Computed values

At the r²SCAN molecular dynamics level, the recoil ejection of MoCl2 from the surface of (110) surface of molybdenum, initially bare, with 4.8 chlorine atoms added per square nanometer (kick along the outward normal to the group MoCl2 as a whole with ligands that it shared with its neighbours, which has 10 Mo-Mo and 4 Cl-Mo bonds to the surface and whose Mo lies 1.82 Å below the highest atom, 0.84 nm² cell at 0 K) (remark: this method missed its lab check on differences between elements' cohesive energies; the threshold for a recoil of one of its atoms alone could be quite different) shows a critical recoil energy of 9.60 eV and a minimum recoil energy for ejection over the removal energy at frozen geometry of 0.94.
According to r²SCAN molecular dynamics, the recoil ejection of F from the surface of bare buckled-dimer Ge(100)-p(2×2) + F (9.4 nm⁻²) (outward normal impulse on an outermost fluorine atom bound to 1 surface germanium atom, 1.28 nm² simulation cell at 0 K) (remark: this method missed its lab check on differences between elements' cohesive energies) has a critical recoil energy of 5.32 eV and a minimum recoil energy for ejection over the removal energy at frozen geometry of 1.07.